DFT results

tetragonal Sr2Pd5P2 (P4/mmm), neutral vacancy on the Sr sublattice (VSr) (12-fold site), 36-atom host supercell, chemical potentials taken from the elemental phases / hybrid DFT (HSE06) (remark: doubtful: it includes the strain energy of another functional's geometry) / energy of formation 3.43 eV
Zr2V3Pt (P63/mmc), neutral Pt-on-Zr antisite, 36-atom cell, from the pure elements / DFT (LDA) (remark: doubtful: it includes the strain energy of another functional's geometry) / energy of formation 0.38 eV
Sr2MgGa3Sn4 (P-4m2), neutral Mg-on-Sr antisite, 30-atom cell / DFT-PBEsol / mean density of states in a window of roughly ±0.4 eV centred on EF 0.393 states/eV per atom
Fe2Ir3 (R-3m), (10-11) surface, 9.2 Å film / SevenNet-l3i5 (machine-learned potential) / surface energy 2.17 J/m^2
Sr5Al6 (P-6m2), Ba substituting for Sr (14-fold site), 1 in 20 / HISS / mean density of states in a window of roughly ±0.4 eV centred on EF 0.476 states/eV per atom
cubic neptunium nitride (NpN) (Fm-3m), (001) facet, 14.4 Å slab / DFT (LDA) (remark: doubtful: differences from other cells or methods may come from unequal k-meshes, smearings or other settings) / maximum local spin moment 2.683 Bohr magnetons
tetragonal CaYPd5Ge2 (P4/mmm), substitutional Al on the Ge site (AlGe), sublattice concentration 1/8 / DFT (r2SCAN) / cell parameter a 4.243 Å / unit-cell edge length c 8.898 Å / mean dopant-site bond length (CN = 5) 2.419 Å / volumetric strain based on volume per atom 0.197 %
trigonal ordered Mg0.5Cd0.5Se (P3m1), neutral vacancy on the Cd sublattice (VCd) (site 1 of 3), 48-atom host supercell, chemical potentials taken from the elemental phases / DFT (LDA) (remark: doubtful: it includes the strain energy of another functional's geometry) / energy of formation 3.66 eV
cubic Ba2As (Fm-3m), neutral vacancy on the As sublattice (VAs), 24-atom cell, As-rich growth conditions / DFT (LDA) / energy of formation 3.62 eV
HfV8Mo3 (P3m1) / hybrid DFT (HSE06) / mean density of states in a window of roughly ±0.4 eV centred on EF 0.459 states/eV per atom
tetragonal Sc4HfPd5 (P4/mmm), (101) facet, 12.8 Å slab / DFT (r2SCAN) / average nearest-neighbor distance 2.747 Å / distance between the top and bottom atomic planes of the slab 12.09 Å / shortest interatomic distance 2.683 Å
orthorhombic Sr3GeO (Imma), neutral native O interstitial (O_i), 30-atom host supercell, chemical potentials taken from the elemental phases / PBEsol+D3(BJ) (remark: doubtful: it includes the strain energy of another functional's geometry) / energy of formation -4.07 eV